DFT results

With r2SCAN+rVV10, we obtain for SmInN2 (R-3m, No. 166) an atomic volume of 14.2 Å3/atom.